At the PBEsol ΔSCF on r2SCAN+rVV10 geometries level, a C atom (in C4H10AlO; bonded to 3 H and C; one of 2 alike) of the adsorbed product of the step O-H* + AlMe2(OiPr) → O-AlMe(OiPr)* + CH4 on hydroxylated monoclinic ZrO2(001), with 7.5 bridging OH per nm² (coverage 0.93 per nm²) (remark: its lab check passed, but had no case like this; the product may have lower forms) shows a C 1s binding energy (referenced to the vacuum level of the adsorbate-free surface, calibrated to one measured line) of 289.39 eV.
According to DFT (r2SCAN), Sb_{Ga} in GaSb (spin state with total moment 0 μB for defect charge +2 and 1 μB for defect charge +1) (remark: such values missed their lab check) has a reorganization energy in charge state +2, from the optimized geometry of charge state +1 of 0.08 eV, a mean number of phonons emitted (Huang–Rhys factor) on relaxing in charge state +2 from the charge +1 geometry of 5.9, an effective mode energy in charge state +2, one-dimensional +2/+1 configuration coordinate of 13 meV, a reorganization energy in charge state +1, from the optimized geometry of charge state +2 of 0.07 eV, a mean number of phonons emitted (Huang–Rhys factor) on relaxing in charge state +1 from the charge +2 geometry of 5.8 and an effective mode energy in charge state +1, one-dimensional +2/+1 configuration coordinate of 12 meV.
According to detailed balance with unit sticking on r2SCAN+rVV10//rev-vdW-DF2, CH3 adsorbed on Mo/Si-terminated tetragonal MoSi2(110) (remark: the same calculation in rev-vdW-DF2 missed its lab check on binding energies) has a log10 k_des(200 °C) in s⁻¹ of -2.4, a log10 k_des(300 °C) in s⁻¹ of 0.9 and a log10 k_des(400 °C) in s⁻¹ of 3.3.
According to r2SCAN ΔSCF, Al_{Mg}-V_{O} in MgO (charge +1, atom: Al with 5 O at 1.94 to 1.98 Å, part of the defect) (remark: such values missed their lab check, which had only other elements) has an Al 2p BE shift referenced to the aluminum-on-magnesium defect with charge +1 of -0.66 eV, an initial-state Al 2p binding-energy shift with respect to the Al_Mg defect with charge +1 of -0.14 eV and a final-state contribution to the Al 2p core-level shift relative to Al on the Mg site in charge state +1 of -0.52 eV.
At the rev-vdW-DF2 level, the reaction HF* → F* + H* on Si-terminated NbSi2(10-12) precovered with 16.3 F per nm² (1.53 nm² cell) (remark: the layer has a lower arrangement that the search missed; the barrier may be too high, as the path starts above the reactants' lowest state; the surface itself rearranges; the layer rearranges into a higher form than its reference, and a lower one may exist; may include a further rebuilding of the surface) shows a d(F–H) at the transition state for the bond being cleaved of 1.17 angstrom, an abs(ν_imag) at the TS, rigid slab of 900 1/cm, a net QTAIM charge on the adsorbate in the transition state of -0.39 e and a zero-point vibrational energy correction to the forward reaction barrier of -0.14 eV.
At the HSE06-D3(BJ)//r2SCAN+rVV10 level, the reaction O-H* + InMe3 → O-InMe2* + CH4 (first ligand exchange) on dried amorphous SiO2, with strained, exposed Si and 1.4 free OH per nm² (simulation box cross-sectional area: 1.45 nm2) (remark: r2SCAN+rVV10 missed its lab check on barriers; may bind too strongly, as part of the slab is held; one patch of a glass that a learned potential made) shows an E(TS) − E(adsorbed reactants) of 0.54 eV and an overall energy barrier including desorption (largest rise from any state to a subsequent one) of 0.54 eV.
At the DFT (LDA) level, Gd-doped, O-deficient tetragonal HfO₂ (P42/nmc) with Gd on 6.25% of cation sites and compensating vacancies on 1.56% of O sites (on a (001) polar-phase template at 0% epitaxial strain, in its own energetically favored orientation, one Hf₃₀Gd₂O₆₃ quasirandom configuration) (remark: not checked against measurements; the tetragonal cell is distorted, and is tetragonal only on average) shows a bpc (apc ≤ bpc ≤ cpc) of 5.053 angstrom.
At the DFT (r2SCAN) level, an In atom (bonded to 4 O; to 5 O without the defect; 3.83 Å from the defect) at an O vacancy holding one H (charge +1; as H on metal; the missing O was bonded to 3 Ga; nearest metals Ga at 1.9 Å, Ga at 2.1 Å, Ga at 2.4 Å, Ga at 3.4 Å and Ga at 3.6 Å) in amorphous In-Ga oxide (In:Ga = 1:5) (remark: such values missed their lab check, which had only other elements; a learned potential made the glass; includes a lasting rearrangement of the glass; the sign means little, as η is near 1) shows a QCC C_Q for In-115 of 333 MHz and an asymmetry ηQ of the quadrupole coupling tensor of 1.
At the PBEsol (partly with r2SCAN force constants) + T-matrix and Boltzmann transport level, Br_{Si} in Si (charge state +2, 1 unpaired electron, free-carrier scattering neglected, defect concentration 1 × 10²⁰ cm⁻³) (remark: the same calculation in r2SCAN missed its lab check on dopants that give free carriers; leaves out scattering by the defect's spin or reorientation; from a small supercell, whose images affect the defect strongly) shows a lattice thermal conductivity κL at 300 K for a boundary mean free path of 20 nm of 10.9 W/(m K), a lattice thermal conductivity κL at 300 K for a boundary mean free path of 100 nm of 18.4 W/(m K) and a lattice thermal conductivity κL at 300 K for a boundary mean free path of 1000 nm of 26.5 W/(m K).
At the DFT (r2SCAN) level, Ga on Ni's site in Ni2Si (Pnma) (the lowest of the inequivalent sites) shows a q_Bader(Ga) of 0.45 e, a local magnetic moment on Ga of 0 μ_B, a trace of the relaxation volume tensor of 5.3 Å3, a d_min(Ga-Ni) of 2.42 angstrom and a d_min(Ga-Si) of 2.51 angstrom.
According to r2SCAN-D4//ωB97X-D3(BJ), the reactant complex of the gas-phase reaction MoCp2 + Si(NH2)(OSiH3)3 → MoH(NHSi(OSiH3)3)Cp2 (triplet; second reactant: a molecular model of an amino group on oxide; surface modeled: silicon oxynitride) (remark: not checked against measurements) has an enthalpy change from the free reactants at 298 K of -30.5 kJ/mol.
According to a mean-field microkinetic model on RPBE//rev-vdW-DF2 (worse than guessing on published processes), thermal ALD of NiAl on Al-terminated NiAl(100) using Ni(allyl)Cp followed by Al(CH₃)₃ (doses: 10 Pa for 2 s then 100 Pa for 10 s, with 5 s purges) (remark: this model missed its lab check; growth from the precursor alone may be false; the precursor already loosens a ligand as it lands; the model has no sink for the precursor's carbon, so any that stays limits growth; saturation is unsure, as dense layers rebuild the surface; the cycles deposit an excess of the co-reactant's metal, with solid C favoured; the co-reactant alone keeps depositing its own metal) has a net Al growth per cycle at 400 °C of 12 atoms/nm² and a net Ni growth per cycle at 400 °C of 0.00 atoms/nm².
At the DFT (r2SCAN) level, Sc_{Hf}-Si_{Hf} in HfO₂ (Pca2₁) (charge -1, C1 symmetry, atom: the defect's Si, with 4 O as neighbours) (remark: the structure may be metastable in r2SCAN) shows a largest principal self-force constant with all other atoms frozen of 36.7 eV/Å², an on-site force constant along the intermediate principal axis (all other atoms fixed) of 30.5 eV/Å² and a smallest eigenvalue of the on-site force-constant matrix with all other atoms held fixed of 24.5 eV/Å².
According to optB88-vdW//rev-vdW-DF2, the reaction HCOOH* → COOH* + H* on Ru(0001) precovered with 5.9 CH3 per nm² (1.02 nm² cell) (remark: the same calculation in rev-vdW-DF2 missed its lab check on clean surfaces' barriers) has an Ea from the adsorbed reactant of 0.48 eV, a reverse barrier height, Eb,rev, from products at infinite separation on the surface of 1.28 eV and a ΔΔE_TS (covered − clean, each vs. gas phase) of 0.13 eV.
According to DFT (r2SCAN), dissolved Y in RuTi (Pm3̄m) (element-rich limits at μi = μi(pure element) or where a vacancy formation energy reaches zero, other compounds neglected) (remark: this method missed its lab check; this route is in doubt) has a Q (V_Ti mechanism, equilibrium, Ru-rich, from the most stable site) of 4.57 eV and an equilibrium activation energy Q for diffusion via Ti vacancies in the Ti-rich limit, measured from its lowest-energy site of 6.27 eV.
According to DFT (r2SCAN), Rhᵢ in Mo₂C (Pbcn) (remark: not checked against measurements) has a Rh defect formation energy (reference: elemental bulk Rh) of 4.85 eV.
According to hybrid DFT (HSE06), an O vacancy in amorphous Ga-Zn oxide (Ga:Zn = 1:5) (mean over 9 sites with 4 Zn around the O site) (remark: a learned potential made the glass; not checked against measurements) has a minimum one-hop energy barrier for vacancy migration, charge +2 of 0.82 eV.
According to LAK on r2SCAN geometries, an O atom (bonded to 3 Ga; 3.67 Å from the defect) at interstitial H (charge +1; as a hydroxyl; nearest metals Ga at 2.4 Å, In at 2.8 Å, Ga at 2.8 Å, Ga at 3.0 Å and In at 3.1 Å) in amorphous oxide with a metal composition of In:Ga:Zn = 1:4:1 (remark: such values missed their lab check; a learned potential made the glass) has a ¹⁷O quadrupole coupling constant (C_Q) of 4.00 MHz.
According to ωB97M-V//ωB97X-D3(BJ), the gas-phase dissociation Se(OH)(OtBu)⁺ → Se(OtBu)⁺ + OH (remark: not checked against measurements) has a D(0 K) of 2.98 eV.
According to DFT (LDA), monolayer HfOI₂ in the NbOI₂ structure (high-symmetry nonpolar form, relaxed lattice) (remark: not checked against measurements; it has no polar well) has a relative energy vs. the polar state of 0.0 meV per 8-atom cell.
At the LDA + Kubo-Greenwood on PBEsol geometries level, randomly placed Ag atoms on Mo sites in Mo (Im3̄m) (c = 12.0/100 per lattice site, no phonons, direction-averaged) shows a residual (zero-temperature) resistivity of 63.1 μΩ-cm and a concentration-normalised residual resistivity of the defects of 5.3 μΩ cm per % of sites.
According to HSE06 on r2SCAN+rVV10 geometries, layered hexagonal (held flat) GaN with Mg on 8.33% of the cation sites and Ti on 8.33% of the cation sites (clamped to the wurtzite phase's (0001) plane at -2% biaxial strain, one quasi-random Ga40Mg4Ti4N48 cell) (remark: not checked against measurements) has a highest occupied level with respect to that of the wurtzite film, using the anions for alignment of 0.17 eV and a lowest unoccupied eigenvalue with the wurtzite film's set to zero (anion alignment) of 0.49 eV.
According to DFT-PBEsol, the band of the bend of OH bonded to two Zn (mixed with the twist of SiH2 bonded to two O; one mode per cell) at the reacting site after the step O-H* + O-SiH2(NHtBu)* → (O)2SiH2* + tBuNH2 (earlier: SiH2(NHtBu)2 binds at O-H and loses NHtBu as tBuNH2) on amorphous InGaZnO₄ with 6.9 OH/nm² (computational cell 1.2 nm² in area) (remark: such values missed their lab check in r2SCAN+rVV10; one small patch, and a learned potential made the glass; the product may have lower forms) has a harmonic vibrational frequency of 750 1/cm.
At the r2SCAN ΔSCF on r2SCAN+rVV10 geometries level, a Cl atom (bonded to Ta) of intact adsorbed TaCl5 on bare W(110) (coverage 0.88 per nm²) (remark: not checked against measurements; partly dissociated, with a bond stretched by over 18%; at best metastable, as a reacted form is lower; a charge-transfer final state, so the main line may lie higher) shows a ΔEB(Cl 2p3/2) + Φ(adsorbate-free surface), relative to the average over 5 Cl bonded to Ta in gaseous TaCl₅ of -2.78 eV and a final-state (screening) part of the Cl 2p3/2 shift (relative to Cl bonded to Ta in gaseous TaCl5, a mean over 5 such atoms, after adding the adsorbate-free surface's work function) of -1.95 eV.
At the HSE06 ΔSCF on r2SCAN+rVV10 geometries level, a Zr atom (in Cl3Zr; bonded to 3 Cl, and to 2 O of the surface) of reacted ZrCl4 (split into Cl3HOZr (with OH from the slab, on O) and Cl (on Ge)) on OH/H-terminated Ge(100)-(2×1) (one of each per dimer, all OH on the same side of the dimer row) (surface concentration Γ = 0.78 nm⁻²) (remark: not checked against measurements; other products may be lower; less sure, as electrons probably drifted into a level that the hole pulls down; less sure for a transition metal in a compound) shows a shift in Zr 3d5/2 core ionisation energy relative to zirconium attached to 4 Cl in ZrCl₄ gas of -2.46 eV.
According to DFT (r2SCAN), interstitially incorporated Ru in amorphous La₂O₃ (q = +2, cell-to-cell mean) (remark: a learned potential made the glass; a saddle is unconfirmed) has an elastic strain energy of the glass network at the migration transition state of 3.34 eV.
According to PBEsol on HSE06 geometries, F on O's site next to P on Si's site in ZrSiO4 (I41/amd) (charge +1, spin 1/2, about Cs symmetry, nucleus: O with 1 Si at 1.65 Å and 2 Zr at 2.18 to 2.25 Å, 2.57 Å from the atom with the most spin) (remark: this charge is never the stable one) has a ¹⁷O isotropic hyperfine coupling constant of -32.1 MHz, an A_dip(¹⁷O) (A∥ = A_iso + 2A_dip) of -9.55 MHz, an eQV_zz/h at the ¹⁷O nucleus of 2.86 MHz and a local spin population from Voronoi analysis of 0.068 electrons.
According to hybrid DFT (HSE06), Al_{Si}-B_{Si} in beta-Si₃N₄ (P6₃/m) (charge -1, spin 1/2, about Cs symmetry, nucleus: Si with 4 N at 1.71 to 1.78 Å, 1.78 Å from the atom with the most spin) (remark: the isotropic part lacks core polarization) has an isotropic ²⁹Si hyperfine parameter A_iso of 29.9 MHz and an anisotropic ²⁹Si hyperfine constant b (A∥ = a + 2b) of -0.48 MHz.
According to DFT (r2SCAN), one carbon atom introduced into the amorphous MoN structure (in one cell, at the highest saddle of the easiest endless path, with nearby atoms N 1.95, N 1.97, Mo 2.01, Mo 2.10, Mo 2.15 Å away) (remark: a learned potential made the glass) has a Bader atomic charge q(C) of -0.57 e, a partial atomic volume Ω_C (rough estimate) of 5.0 Å3 and a greatest distance moved by a host atom (one of the nitrogen atoms) of 0.36 angstrom.
According to harmonic transition-state theory on r2SCAN+rVV10//rev-vdW-DF2, the reaction Ti(N(CH3)2)3(Cp)* + H* → Ti(N(CH3)2)3* + CpH* on Si/Ti-terminated C54-TiSi2(131) (axes a < b < c) (remark: the same calculation in rev-vdW-DF2 missed its lab check on barriers; only an estimate, as no saddle converged) has a log10 kb (s⁻¹ per site, unit coverages) at 300 °C of -7.2.
At the r2SCAN on r2SCAN+rVV10 geometries level, the reaction Si-O + H2S → Si-SH + H-O of one molecule with one Si-O bond in amorphous SiOCN network in which 11% of the atoms are hydrogen (simulation cell Si₄₀O₄₀N₁₈C₁₀H₁₄) (one representative bond, r = 1.61 Å, attacked atom Si (neighbors O ×2, N ×1, C ×1), leaving atom O (neighbors Si ×2, bond angle 152°)) (remark: the same calculation in r2SCAN+rVV10 missed its lab check on reaction energies; the glass is a bond-switching model; the attacked bond doesn't fully break) shows a reaction energy ΔE referenced to the isolated molecule and the bare glass, negative if favorable of 2.34 eV.
At the binary-encounter-Bethe (BEB) theory on G0W0 levels//ωB97X-D3(BJ) level, gaseous CClBr2I (name: dibromochloroiodomethane) (remark: not checked against measurements) shows an E(σ_max) for electron-impact ionization of 62 eV.